DFT results

PET-OMAD-S (machine-learned potential) predicts that InAl5P6 (C222, no. 21) has a bulk modulus K of 80 GPa.
PET-MAD-S 1.6 (machine-learned potential) gives Pt3Ag2Cu (P-3m1, no. 164) a bulk modulus K of 170 GPa.
HISS predicts that SrCuO6I (P312, no. 149) has a bulk modulus K of 108 GPa.
DFT (PBEsol) predicts that Mg7BeSe8 (P3m1, no. 156) has a bulk modulus K of 51 GPa.
DFT (PBEsol) gives BeCu2SiTe4 (I-4, no. 82) a bulk modulus K of 62 GPa.
DFT (PBEsol) predicts that Ag2Al2SeS3 (C2) has a bulk modulus K of 70 GPa.
PET-MAD-S 1.6 (machine-learned potential) gives Pb5SnTe6 (P-3m1) a bulk modulus K of 38 GPa.
PET-OMat-S+D3(BJ) (machine-learned potential) gives In2Al2GaP4As (Imm2) a bulk modulus K of 73 GPa.
PET-OMAD-S (machine-learned potential) gives CuCdInS3 (Cm) a bulk modulus K of 67 GPa.
hybrid DFT (HSE06) predicts that Ca2HgSi (Fm-3m, no. 225) has a bulk modulus K of 43 GPa.
DFT (PBEsol) gives La4Lu2O9 (P3m1, no. 156) a bulk modulus K of 132 GPa.
DFT (PBEsol) predicts that NiCuZnAl (F-43m, no. 216) has a bulk modulus K of 154 GPa.
DFT (PBEsol) predicts that titanium orthosilicate (P6_3mc, no. 186) has a bulk modulus K of 117 GPa.
PET-OMAD-S (machine-learned potential) gives LaPd2As2 (Fmmm, no. 69) a bulk modulus K of 108 GPa.
DFT (PBEsol) gives BiTeO (I4/mmm) a bulk modulus K of 70 GPa.
PET-OMat-S (machine-learned potential) gives La2Ni2Sn (Immm, no. 71) a bulk modulus K of 70 GPa.
PET-OMat-S (machine-learned potential) predicts that Ti3MoAl2C2 (P3m1, no. 156) has a bulk modulus K of 148 GPa.
PET-MAD-S 1.6 (machine-learned potential) gives SiGe5P8 (Cc) a bulk modulus K of 51 GPa.
PET-OMat-S (machine-learned potential) predicts that Re3FeB4 (Pm) has a bulk modulus K of 311 GPa.
PET-OMAD-S (machine-learned potential) gives CaAuAs (P63mc) a bulk modulus K of 63 GPa.
PET-OMat-S (machine-learned potential) gives YAu3P (P4mm, no. 99) a bulk modulus K of 85 GPa.
DFT (r2SCAN) gives Au5Ni (P4/mmm) a bulk modulus K of 161 GPa.
SevenNet-l3i5 (machine-learned potential) gives Sc8LiMg3 (Cm, no. 8) a bulk modulus K of 49 GPa.
PET-OMAD-S (machine-learned potential) gives KLiHgSe2 (I-4m2, no. 119) a bulk modulus K of 24 GPa.
MACE-MPA-0 (machine-learned potential) predicts that HfMo2CN2 (I4mm, no. 107) has a bulk modulus K of 334 GPa.
DFT (PBEsol) predicts that PdCuGa2 (P4/mmm, no. 123) has a bulk modulus K of 139 GPa.
SevenNet-l3i5 (machine-learned potential) gives Sc2TiN3 (I4/mmm, no. 139) a bulk modulus K of 228 GPa.
DFT (PBEsol) gives BeNaAgSiSe4 (I-4, no. 82) a bulk modulus K of 49 GPa.
MACE-MPA-0 (machine-learned potential) gives MgYGaSn (Pmmm, no. 47) a bulk modulus K of 57 GPa.
PET-MAD-S 1.6 (machine-learned potential) gives Mg2ZnAl6 (C2/m, no. 12) a bulk modulus K of 64 GPa.
DFT (PBEsol) predicts that Zr3AuZn2 (P4/mmm, no. 123) has a bulk modulus K of 126 GPa.
MACE-MPA-0 (machine-learned potential) gives La4Zn2O (I4/mmm, no. 139) a bulk modulus K of 57 GPa.